First-principles data

PtCu2PbO4 (I4mm) | DFT-HSE06 | mean altermagnetic splitting in HSE06 0.033 eV